[r2SCAN, with a whole hole] Ni2 Si2 Th1 [I4/mmm, no. 139], element: Si, hole: whole: first inflection of the Si K edge with a whole hole = 1838.6 eV, first peak of the Si K edge with a whole hole = 1843.4 eV, cross-section at the first peak of the Si K edge with a whole hole = 0.208 Mb, tallest peak of the Si K edge with a whole hole = 1843.4 eV